crystal; symmetry; case; method; ¹³C hyperfine tensor eigenvalue with the smallest absolute value [MHz]; intermediate-magnitude principal value of the ¹³C hyperfine tensor [MHz]; principal ¹³C hyperfine coupling constant of largest magnitude [MHz]; core-polarization contribution to the ¹³C isotropic hyperfine coupling constant [MHz]
carbon (C); #227; Ni_C defect, charge -1, spin 3/2, about Td symmetry, nucleus: C with 4 C at 1.50 to 1.55 Å, 2.56 Å from the atom with the most spin, mean of 12 alike; HSE06; 0.12; -2.14; -2.72; 0.21